[DFT-LDA] Bi3O4Cl [P4/mmm]: calculated minimum direct energy gap = 1.437 eV
[DD-RSH-CAM] potassium magnesium antimonide KMg4Sb3 [No. 166]: calculated minimum direct energy gap = 1.407 eV